Computed values

| Formula | Symmetry | System | Theory | Remark | Result |
|---|---|---|---|---|---|
| ZrMn6Ge6 | No. 191 | FM configuration | HSE06 | doubtful | near-EF spin polarization -29.00 % |
| Cs2KTiF6 | No. 225 | (111) in-plane biaxial strain of -2.25% | rSCAN | - | near-EF spin polarization 100 %; largest local magnetic moment (spin contribution) 0.896 μ_B |
| TiCuAgF8 | No. 156 | P = 16 GPa | PBEsol | - | near-EF spin polarization -9.55 % |
| MnRu5Si4 | No. 123 | - | HSE06 | not the ground state; doubtful | near-EF spin polarization 26.93 % |
| DyAgCu3Au | No. 160 | - | HSE06 | - | near-EF spin polarization -6.03 %; largest local magnetic moment (spin contribution) 5.075 μ_B |
| FeCo3Pt3 | No. 160 | lattice parameters set to FeCo3Ni3 values | PBEsol | - | near-EF spin polarization 0.54 %; largest local magnetic moment (spin contribution) 1.543 μ_B |
| CeSF | P4/nmm | -0.75% biaxial strain in the (001) plane | r2SCAN | - | near-EF spin polarization 97.72 %; largest local magnetic moment (spin contribution) 0.934 μ_B |
| CsRbIrCl4Br2 | I-4m2 | - | AM05 | - | near-EF spin polarization -63.52 %; largest local magnetic moment (spin contribution) 0.575 μ_B |
| Nb2Re2STe7 | No. 156 | - | r2SCAN | doubtful | near-EF spin polarization 7.88 % |
| TiReCo4 | No. 216 | - | r2SCAN | doubtful | near-EF spin polarization -29.58 % |
| TiFe6Ge4Si2 | No. 191 | uniaxially strained by +1.5% along [1-100] | HSEsol | - | near-EF spin polarization 4.46 % |
| Cr2Co3 | I4/mmm | - | PBEsol | doubtful | near-EF spin polarization -15.87 %; largest local magnetic moment (spin contribution) 0.298 μ_B |